formula & case & method & remark & mean ICOHP per S-Ti bond, added S with 4 Ti neighbors [eV] & mean ICOBI per S–Ti bond, added S with 4 Ti neighbours \\
\hline
a rearranged form of bare C54-TiSi2(001), after adsorbing 11.5 S per nm² & 1.57 nm² cell & r2SCAN+rVV10 & a rebuilt layer, which a real surface needn't reach; from a provisional projection & -2.34 & 0.43 \\